Calculated properties

- MoIrAl, (001) film, about 11 Å thick ({10-10} on the underlying hexagonal axes): HSE06 density of states within about 0.2 eV of the Fermi level 0.377 states/eV per atom
- IrAuSn4, (101) film, about 11 Å thick ({111} on the underlying cubic axes), with In for the outermost Sn: PBEsol density of states within about 0.2 eV of the Fermi level 0.509 states/eV per atom
- ZnIr3 (space group Imm2), (1 0 0) face, 4.1 Å film: r2SCAN density of states within about 0.2 eV of the Fermi level 1.321 states/eV per atom
- IrRh2Zn (space group I4/mmm): r2SCAN density of states within about 0.2 eV of the Fermi level 0.672 states/eV per atom, mean Fermi velocity 3.835 10⁵ m/s
- LaUAs2 (space group P4/mmm), (110) surface, 5.9 Å film: PBEsol+D3(BJ) density of states within about 0.2 eV of the Fermi level 1.682 states/eV per atom, spin polarisation near the Fermi level 90.29 %, largest spin moment on one atom 2.244 μB
- Nb2TaC2 (space group R-3m), (11-20) face, 7.8 Å film: rev-vdW-DF2 density of states within about 0.2 eV of the Fermi level 0.643 states/eV per atom
- Sn4Rh3 (space group R-3m), (10-11) face, 10.5 Å film: r2SCAN+rVV10 density of states within about 0.2 eV of the Fermi level 0.525 states/eV per atom
- MnCu2In (space group Fm-3m), (110) surface, 4.3 Å film: r2SCAN+rVV10 density of states within about 0.2 eV of the Fermi level 0.496 states/eV per atom, spin polarisation near the Fermi level -12.27 %, largest spin moment on one atom 4.290 μB
- CuIr (space group C2/m): PBEsol density of states within about 0.2 eV of the Fermi level 1.083 states/eV per atom
- OsTlOCl4 (space group C2/m): rVV10 density of states within about 0.2 eV of the Fermi level 0.536 states/eV per atom, shear modulus (Hill average) 22.53 GPa, Young's modulus (Hill average) 56.41 GPa, Poisson's ratio (Hill average) 0.252
- AlAu6La2 (space group P-3m1), (11-20) face, 6.3 Å film: PBEsol density of states within about 0.2 eV of the Fermi level 0.519 states/eV per atom
- PdRu4Si5 (space group P4/mmm): TM density of states within about 0.2 eV of the Fermi level 0.200 states/eV per atom
- Y2LaMg5 (space group I4/mmm), (1 0 0) face, 13.2 Å film: r2SCAN density of states within about 0.2 eV of the Fermi level 0.983 states/eV per atom
- Al5RhRu4 (space group P4/mmm): r2SCAN density of states within about 0.2 eV of the Fermi level 0.635 states/eV per atom
- MgCoZn12 (space group C2/m), (100) surface, 10.4 Å film: HISS density of states within about 0.2 eV of the Fermi level 0.219 states/eV per atom
- TiZrHf2N4 (space group C2/m), (0 1 0) face, 7.9 Å film: LDA density of states within about 0.2 eV of the Fermi level 0.528 states/eV per atom